First-principles data

Crystal  Functional  Remark  Result
a-Si0.87Al0.13O0.175N1.173  r2SCAN with HSE06's shift  a learned potential made the glass  theoretical E_Tauc 4.74 eV; refractive index (633 nm) 1.995
amorphous Ge26Se56Te18  r2SCAN with HSE06's shift  a learned potential made the glass; this method failed a lab check: Tauc gap, between like materials  theoretical E_Tauc 1.29 eV
a-Si0.67Zr0.17Al0.09Mg0.07O1.191N0.463  r2SCAN with HSE06's shift  a learned potential made the glass  theoretical E_Tauc 4.18 eV; refractive index (633 nm) 1.800
a-(ZrO2)0.91(TiO2)0.09  r2SCAN with HSE06's shift  a learned potential made the glass  theoretical E_Tauc 4.67 eV; refractive index (633 nm) 2.202
a-(HfO2)0.513(Al2O3)0.164(Ta2O5)0.151(ZrO2)0.171  r2SCAN with HSE06's shift  a learned potential made the glass  theoretical E_Tauc 5.04 eV; refractive index (633 nm) 2.043
a-(Ta2O5)0.31(Al2O3)0.24(HfO2)0.45  r2SCAN with HSE06's shift  a learned potential made the glass  theoretical E_Tauc 4.85 eV; refractive index (633 nm) 2.004
a-Ge15Se27S58 (at.%)  r2SCAN with HSE06's shift  a learned potential made the glass; this method failed a lab check: Tauc gap, between like materials  theoretical E_Tauc 2.04 eV
amorphous Hf40Si31Al29 oxynitride with 21% N  r2SCAN with HSE06's shift  a learned potential made the glass  theoretical E_Tauc 4.40 eV; refractive index (633 nm) 1.931
a-(Al2O3)0.786(HfO2)0.214  r2SCAN with HSE06's shift  a learned potential made the glass  theoretical E_Tauc 5.96 eV; refractive index (633 nm) 1.731
amorphous Si70Ba30 oxide  r2SCAN with HSE06's shift  a learned potential made the glass  theoretical E_Tauc 6.14 eV; refractive index (633 nm) 1.602
a-Al0.68Hf0.32O1.146N0.342  r2SCAN with HSE06's shift  a learned potential made the glass  theoretical E_Tauc 4.37 eV; refractive index (633 nm) 1.966
a-(TiO2)0.753(Ta2O5)0.124(GeO2)0.124  r2SCAN with HSE06's shift  a learned potential made the glass  theoretical E_Tauc 4.19 eV; refractive index (633 nm) 2.274
a-(HfO2)0.731(La2O3)0.103(BaO)0.126(Al2O3)0.04  r2SCAN with HSE06's shift  a learned potential made the glass  theoretical E_Tauc 5.60 eV; refractive index (633 nm) 1.991
amorphous Zr63Hf20La17 oxide  r2SCAN with HSE06's shift  a learned potential made the glass  theoretical E_Tauc 5.09 eV; refractive index (633 nm) 2.146
a-Sb40Te24S36 (at.%)  r2SCAN with HSE06's shift  a learned potential made the glass; this method failed a lab check: Tauc gap, between like materials  theoretical E_Tauc 1.09 eV
a-(ZrO2)0.47(TiO2)0.31(HfO2)0.11(MgO)0.11  r2SCAN with HSE06's shift  a learned potential made the glass  theoretical E_Tauc 4.30 eV; refractive index (633 nm) 2.224